According to PBEsol, randomly placed Si atoms on Mo sites in Mo2N [I41/amd] (12.0 per 100 lattice sites, or 18% of the Mo sites) (remark: the perfect host distorts too; even the perfect host changes shape in PBEsol, so it may not keep this structure; a cell changed shape, which a film might not allow) has a smallest nearest-neighbour separation between silicon atoms of 2.37 Å, a closest Si···N contact of 1.78 Å, a closest Si···Mo contact of 2.41 Å, a smallest nearest-neighbour separation between nitrogen atoms of 2.40 Å, a closest N···Mo contact of 1.96 Å and a smallest nearest-neighbour separation between molybdenum atoms of 2.51 Å.
At the PBEsol level, silicon atoms randomly occupying molybdenum lattice sites in Mo3Si [Pm-3n] (6.2 defects per 100 lattice sites, i.e. 8% of the Mo sublattice) shows a smallest nearest-neighbour separation between silicon atoms of 2.34 Å, a closest Si···Mo contact of 2.35 Å and a smallest nearest-neighbour separation between molybdenum atoms of 2.39 Å.
At the PBEsol level, Si lattice sites left vacant at random in YSi [Cmcm] (6.2 defects per 100 lattice sites, i.e. 12% of the Si sublattice) shows a smallest nearest-neighbour separation between silicon atoms of 2.42 Å, a closest Si···Y contact of 2.83 Å and a smallest nearest-neighbour separation between yttrium atoms of 3.43 Å.
According to PBEsol, amorphous Ti5Si3 (melt-quenched) (remark: a learned potential made the glass) has a min. Si–Si NN distance of 2.30 Å, a smallest distance between silicon and titanium atoms of 2.32 Å and a min. Ti–Ti NN distance of 2.43 Å.
At the PBEsol level, amorphous Ta2Si (melt-quenched) (remark: a learned potential made the glass) shows a min. Si–Si NN distance of 2.29 Å, a smallest distance between silicon and tantalum atoms of 2.43 Å and a min. Ta–Ta NN distance of 2.54 Å.
According to PBEsol, Si lattice sites left vacant at random in RhSi [Pnma] (6.0 defects per 100 lattice sites, i.e. 12% of the Si sublattice) (remark: a cell changed shape, which a film might not allow) has a smallest nearest-neighbour separation between silicon atoms of 2.57 Å, a closest Si···Rh contact of 2.31 Å and a smallest nearest-neighbour separation between rhodium atoms of 2.65 Å.
According to PBEsol, randomly placed Si atoms on Ir sites in Ir [Fm-3m] (12.0 per 100 lattice sites) has a smallest nearest-neighbour separation between silicon atoms of 2.71 Å, a closest Si···Ir contact of 2.40 Å and a smallest nearest-neighbour separation between iridium atoms of 2.58 Å.
According to PBEsol, structurally amorphous Cu65Si35 (melted and then quenched) (remark: a learned potential made the glass) has a min. Si–Si NN distance of 2.31 Å, a smallest distance between silicon and copper atoms of 2.27 Å and a min. Cu–Cu NN distance of 2.36 Å.